bare β-Si3N4(10-10), surface N atom (bonded to 2 Si, and to Zr of the adsorbate; level with the adsorbate-free surface's top heavy atom; one of 2 alike) beside reacted ZrCl4 (split into Cl2Zr (on N and Si) and 2 × Cl (on Si)), coverage 0.76 per nm²; r2SCAN ΔSCF on r2SCAN+rVV10 geometries (remark: its lab check passed, but had no case like this; other products may be lower); N 1s binding energy (referenced to the vacuum level of the adsorbate-free surface, calibrated to one measured line) 403.14 eV; EB(N 1s) − EB(substrate N 1s) -0.37 eV; N 1s initial-state shift vs. the substrate line -0.02 eV; final-state component of the N 1s CLS (referenced to the substrate line) -0.35 eV